Calculated properties

The band of the Ge-H stretch of GeH bonded to three Ge (2 modes per cell) at the reacting site after the step Ge-H* + MoO2Cl2 → Ge-MoO2Cl* + HCl on Ge(100)-(2×1):H with one H bonded to each Ge of every dimer (1.3 nm² cell) was studied in GGA-PBEsol (remark: the product may have lower forms), where its bond length averaged over the stretching bonds equals 1.546 angstrom.

The band of the symmetric C-H stretch of CH2 bonded to C and N (the higher in wavenumber of 2 such; one mode per cell) at the reacting site after the step Hf(NEtMe)4 → Hf(NEtMe)3* + NEtMe* on Si(100)-p(2×2) (clean, buckled dimers) (1.2 nm² cell) was studied in rev-vdW-DF2 (remark: the product may have lower forms), where its bond length averaged over the stretching bonds equals 1.107 angstrom.

The band of the antisymmetric Si-O stretch of O bonded to two Si (the highest in wavenumber of 3 such; one mode per cell) on amorphous SiO2 with 2.1 OSiMe3 and 2.1 OH per nm² (1.5 nm² cell) was studied in rev-vdW-DF2 (remark: one small patch, and a learned potential made the glass), where its bond length averaged over the stretching bonds equals 1.628 angstrom.

Within rev-vdW-DF2, the band of the symmetric Mo-F stretch of F bonded to Mo (mixed with the Al-O stretch of OH bonded to two Al; bend of OH bonded to two Al; one mode per cell) at the reacting site after the step O-H* + MoF6 → O-MoF5* + HF on hydroxylated alpha-Al2O3 (0001) carrying 15.3 × 10¹⁴ bridging OH/cm² (1.4 nm² cell) (remark: the product may have lower forms) is found to have a bond length averaged over the stretching bonds of 1.878 angstrom.

The band of the symmetric C-H stretch of CH3 bonded to N (mixed with the C-H stretch of CH2 bonded to C and N; one mode per cell) at the reacting site after the step N-H* + Hf(NEtMe)4 → N-Hf(NEtMe)3* + HNEtMe on β-Si3N4(0001) with 6.0 NH2 and 6.0 NH per nm² (1.5 nm² cell) was studied in r2SCAN+rVV10 (remark: the product may have lower forms), where its bond length averaged over the stretching bonds equals 1.103 angstrom, its Cartesian interatomic force constant along the bond equals 26.8 eV/Å² and its portion of the band attributable to the stated motion equals 78 %.

Within r2SCAN+rVV10, the band of the C-C stretch of CH bonded to two C (mixed with the bend of CH bonded to two C; skeletal bend at CH bonded to two C; the 3rd highest in wavenumber of 3 such; one mode per cell) at the reacting site after the step OH* + aniline → NHPh* + H2O on HfO2(-111) (monoclinic, hydroxylated, terminal OH 2.3/nm², bridging OH 2.3/nm²) (1.3 nm² cell) (remark: the product may have lower forms) is found to have a bond length averaged over the stretching bonds of 1.391 angstrom, a Cartesian interatomic force constant along the bond of 32.4 eV/Å² and a portion of the band attributable to the stated motion of 49 %.

The band of the symmetric Ge-H stretch of GeH3 bonded to Si (one mode per cell) at the reacting site after the step GeH4(g) → GeH3* + H* (at the two atoms of one dimer (bare Si and bare Si)) on clean Si0.5Ge0.5(001)-2×1 (2.5 nm² cell) was studied in r2SCAN+rVV10 (remark: the product may have lower forms), where its bond length averaged over the stretching bonds equals 1.532 angstrom and its Cartesian interatomic force constant along the bond equals 15.5 eV/Å².

The band of the Si-O stretch of O bonded to Si and two Zr (mixed with the skeletal bend at Si bonded to three C and O; one mode per cell) at the reacting site after the step O-H* + SiMe3(NMe2) → O-SiMe3* + HNMe2 on hydroxyl-covered monoclinic ZrO2(-111) with 4.5 bridged OH groups per nm² (1.3 nm² cell) was studied in r2SCAN+rVV10 (remark: the product may have lower forms), where its bond length averaged over the stretching bonds equals 1.654 angstrom, its Cartesian interatomic force constant along the bond equals 21.6 eV/Å² and its portion of the band attributable to the stated motion equals 57 %.

Within GGA-PBEsol, the band of the O-H stretch of hydrogen-bonded OH bonded to Al (one mode per cell) on AlN(0001) with three OH and one H2O per four surface Al atoms (one adsorbate on each) (1.0 nm² cell) (remark: the slab has an unscreened polarization field) is found to have a bond length averaged over the stretching bonds of 0.985 angstrom.

Within GGA-PBEsol, the band of the O-H stretch of OH bonded to two La (mixed with the O-H stretch of OH bonded to three La; one mode per cell) on hexagonal La2O3(0001) hydroxylated to 10.0 OH groups per nm² (1.2 nm² cell) (remark: one of several forms of this termination) is found to have a bond length averaged over the stretching bonds of 0.973 angstrom.

The band of the Si-Si stretch of SiH2 bonded to Si (one mode per cell) at the reacting site after the step Si2H6(g) → Si2H5* + H* (at the two atoms of one dimer (bare Si and bare Si)) on clean Si0.75Ge0.25(001)-2×1 (2.4 nm² cell) was studied in GGA-PBEsol (remark: the product may have lower forms), where its bond length averaged over the stretching bonds equals 2.347 angstrom.

Within GGA-PBEsol, the band of the In-F stretch of F bonded to In (one mode per cell) on fluorinated bixbyite In2O3(111), with 10.1 F per nm² (1.8 nm² cell) (remark: one of several forms of this termination) is found to have a bond length averaged over the stretching bonds of 1.966 angstrom.